Simulation summary

When a nitrogen atom occupying an oxygen lattice site (N_O) (site 1 of 3) in TiV3O8 (titanium vanadium oxide) (space group Cmmm) (1 of 16 replaced) is calculated with PBE, the substitution energy is 2.9 eV. We ran TPSS on Li2VMoO4 (lithium vanadium molybdenum oxide) (space group P-1) and found that its calculated band gap is 0.0 eV. When In2GaN2As (space group Imm2) is calculated with PBEsol, the heat of formation is 0.0 eV per atom. When a scandium atom occupying a titanium lattice site (ScTi) in 1T-TiS2 (25% Sc-doped, under +3% (0001) epitaxial strain) is calculated with r2SCAN+rVV10, the electronic DOS in a window of about ±0.4 eV centered on the Fermi energy is 0.229 states/eV per atom. We ran MACE-MPA-0 (machine-learned potential) on ZrTiO4 (zirconium titanium oxide) (space group Pmc2_1) (remark: doubtful) and found that its mean atomic volume is 20 Å^3/atom. When a neutral missing gallium atom (VGa) (site 1 of 5) in Ga5AlAs6 (gallium aluminum arsenide) (space group Pm) (24-atom supercell, referenced to the pure elements) is calculated with r²SCAN (remark: doubtful), the formation enthalpy is 3.6 eV. When an isolated sheet of ZrTiSe4 (zirconium titanium selenide) (space group P2/m) (1L) is calculated with LDA (remark: doubtful), the electronic DOS in a window of about ±0.2 eV centered on the Fermi energy is 0.177 states/eV per atom. When neutral selenium on the tellurium site (SeTe) (site 3 of 3) in Sb4Se3Te3 (space group P1) (30-atom supercell, referenced to the pure elements) is calculated with SevenNet-l3i5 (machine-learned potential), the formation enthalpy is -0.1 eV. When a neutral scandium interstitial (Sc_i) in ScInGa2O6 (scandium indium gallium oxide) (space group P-3m1) (30-atom supercell, referenced to the pure elements) is calculated with PBE (remark: doubtful: it includes the strain energy of another functional's geometry), the formation enthalpy is 4.1 eV. We ran rigid-ion Morse (force field) on SnSiO4 (space group P2) and found that its mean atomic volume is 17 Å^3/atom. We ran GW (G0W0 from PBE) on YAlO3 (yttrium aluminum oxide) (space group R-3c) and found that its calculated band gap is 7.2 eV. We ran PBEsol on a neutral Ga interstitial in In3Ga2AlAs6 (space group P3m1) (36-atom cell, from the pure elements) (remark: doubtful) and found that its formation enthalpy is 2.0 eV.